First-principles data

At the r²SCAN level, the (210) surface of Zr4CN3 in Pm-3m (ending in ZrN (out of Zr2CN) over Zr2N2 and, on the other side, ending in ZrC (out of Zr2CN) over Zr2N2) shows an average surface energy of the two slab faces of 2.44 J/m2 and an azimuthally averaged mean surface stress (tensile > 0) of 1.7 N/m.
According to r²SCAN, a (001)-oriented surface of AgLaMg11 in C2/m (outermost layer MgAg, subsurface 2 Mg and, on the other side, outermost layer 2 Mg, subsurface 2 Mg and LaMg2) has an average surface energy of the two slab faces of 0.93 J/m2 and an azimuthally averaged mean surface stress (tensile > 0) of 0.4 N/m.
At the r²SCAN level, the (101) surface of SrPdGe3 in I4mm (ending in half a plane of Sr over Ge) shows an average surface energy of the two slab faces of 0.88 J/m2 and an azimuthally averaged mean surface stress (tensile > 0) of 1.2 N/m.
At the r²SCAN level, a (011)-oriented surface of ortho-II Ba4Cu6O13Y2 (outermost layer O (out of CuO3), subsurface Ba and, on the other side, outermost layer CuO2 (out of CuO3), subsurface Y) shows an average surface energy of the two slab faces of 1.05 J/m2 and an azimuthally averaged mean surface stress (tensile > 0) of 1.3 N/m.
At the r²SCAN level, a (001)-oriented surface of AlPt3 in I4/mcm (outermost layer PtAl, subsurface 2 Pt and, on the other side, outermost layer 2 Pt, subsurface PtAl) shows an average surface energy of the two slab faces of 2.07 J/m2 and an azimuthally averaged mean surface stress (tensile > 0) of 2.9 N/m.
According to r2SCAN+rVV10, a (100)-oriented surface of Pa3Sb4 in I-43d (outermost layer a half-occupied layer of Sb, subsurface Pa and, on the other side, outermost layer a half-occupied layer of Sb, subsurface 2 Pa) has an average surface energy of the two slab faces of 1.14 J/m2 and an azimuthally averaged mean surface stress (tensile > 0) of 0.3 N/m.
According to r²SCAN, a (11-20)-oriented surface of Al3CoIrNiZr3 in P-6 (outermost layer 2 Al, subsurface CoNiIr and, on the other side, outermost layer Al, subsurface Zr) has an average surface energy of the two slab faces of 2.09 J/m2 and an azimuthally averaged mean surface stress (tensile > 0) of 1.8 N/m.
At the r²SCAN level, the (0001) surface of Sc2Al in P63/mmc (ending in ScAl over Sc and, on the other side, ending in Sc over ScAl) shows an average surface energy of the two slab faces of 1.48 J/m2 and an azimuthally averaged mean surface stress (tensile > 0) of 0.9 N/m.
At the r²SCAN level, a (010)-oriented surface of AlOTi3 in Cmcm (outermost layer Ti, subsurface 2 O and, on the other side, outermost layer 2 Ti, subsurface 2 Al) shows an average surface energy of the two slab faces of 2.49 J/m2 and an azimuthally averaged mean surface stress (tensile > 0) of 2.0 N/m.
At the r²SCAN level, the (100) surface of L12 Pd3Sn in Pm-3m (ending in PdSn over 2 Pd and, on the other side, ending in 2 Pd over PdSn) shows an average surface energy of the two slab faces of 1.63 J/m2 and an azimuthally averaged mean surface stress (tensile > 0) of 1.3 N/m.
At the r²SCAN level, the (10-11) surface of V3GaC2 in P63/mmc (ending in Ga (out of GaC) over V, V, C (out of GaC), V, C, GaC and V and, on the other side, ending in V over C, Ga (out of GaC), V, V, V, C (out of GaC) and C) shows an average surface energy of the two slab faces of 2.23 J/m2 and an azimuthally averaged mean surface stress (tensile > 0) of 2.7 N/m.
According to r²SCAN, a (100)-oriented surface of ordered Ge0.125Si0.875 in P-43m (outermost layer 2 Si, subsurface 2 Si and 2 Si and, on the other side, outermost layer GeSi, subsurface 2 Si) has an average surface energy of the two slab faces of 1.45 J/m2 and an azimuthally averaged mean surface stress (tensile > 0) of 1.2 N/m.
At the r²SCAN level, a (100)-oriented surface of C15 Ir2Y in Fd-3m (outermost layer 2 Ir, subsurface Y and, on the other side, outermost layer Y, subsurface 2 Ir) shows an average surface energy of the two slab faces of 2.21 J/m2 and an azimuthally averaged mean surface stress (tensile > 0) of 2.5 N/m.
At the r²SCAN level, the (101) surface of PrFeGe3 in I4mm (ending in Pr over Ge and, on the other side, ending in Ge over Ge and Fe) shows an average surface energy of the two slab faces of 1.14 J/m2 and an azimuthally averaged mean surface stress (tensile > 0) of 1.1 N/m.
According to r2SCAN+rVV10, a (001)-oriented surface of AsCdSbSn in Cc (outermost layer SbAs, subsurface CdSn and, on the other side, outermost layer CdSn, subsurface SbAs) has an average surface energy of the two slab faces of 0.77 J/m2 and an azimuthally averaged mean surface stress (tensile > 0) of 0.7 N/m.
According to r²SCAN, a (10-11)-oriented surface of Al3Ca2Rh in P63/mmc (outermost layer Al, subsurface Rh and, on the other side, outermost layer Ca, subsurface Ca and 2 Al) has an average surface energy of the two slab faces of 1.19 J/m2 and an azimuthally averaged mean surface stress (tensile > 0) of 1.2 N/m.
At the r²SCAN level, the (112) surface of AgCuHgSiS4 in I-4 (ending in half a plane of S over 2 S and, on the other side, ending in half a plane of S over S and AgCuHgSi) shows an average surface energy of the two slab faces of 0.53 J/m2 and an azimuthally averaged mean surface stress (tensile > 0) of 0.3 N/m.
According to r²SCAN, a (0001)-oriented surface of CuInLa in P-62m (outermost layer Cu2In3, subsurface La3Cu and, on the other side, outermost layer La3Cu, subsurface Cu2In3) has an average surface energy of the two slab faces of 1.20 J/m2 and an azimuthally averaged mean surface stress (tensile > 0) of 1.1 N/m.
At the r²SCAN level, the (11-20) surface of Mg2In in P-62m (ending in Mg over 2 Mg and, on the other side, ending in 2 Mg over 3 In) shows an average surface energy of the two slab faces of 0.73 J/m2 and an azimuthally averaged mean surface stress (tensile > 0) of 1.1 N/m.
According to r²SCAN, a (10-11)-oriented surface of NiPt in R-3m (outermost layer Ni, subsurface Pt and, on the other side, outermost layer Pt, subsurface Ni) has an average surface energy of the two slab faces of 2.19 J/m2 and an azimuthally averaged mean surface stress (tensile > 0) of 1.7 N/m.
According to r²SCAN, a (101)-oriented surface of CeCo2Ge2 in I4/mmm (outermost layer Ce, subsurface Co and, on the other side, outermost layer Co, subsurface Ge) has an average surface energy of the two slab faces of 1.72 J/m2 and an azimuthally averaged mean surface stress (tensile > 0) of 0.1 N/m.
According to r²SCAN, a (213)-oriented surface of BaCe2FeS5 in I4/mcm (outermost layer BaFeS, subsurface Ce and, on the other side, outermost layer S, subsurface BaFeS and CeS) has an average surface energy of the two slab faces of 0.72 J/m2 and an azimuthally averaged mean surface stress (tensile > 0) of 0.3 N/m.
According to r²SCAN, the (001) surface of PdSi2 in Cmce (ending in 2 Si over Si and, on the other side, ending in Si over 2 Pd) has an average surface energy of the two slab faces of 0.97 J/m2 and an azimuthally averaged mean surface stress (tensile > 0) of 0.6 N/m.
According to r²SCAN, a (111)-oriented surface of Co3FeS4 in P-43m (outermost layer Fe, subsurface 4 S and, on the other side, outermost layer 3 Co, subsurface 4 S) has an average surface energy of the two slab faces of 0.62 J/m2 and an azimuthally averaged mean surface stress (tensile > 0) of -0.3 N/m.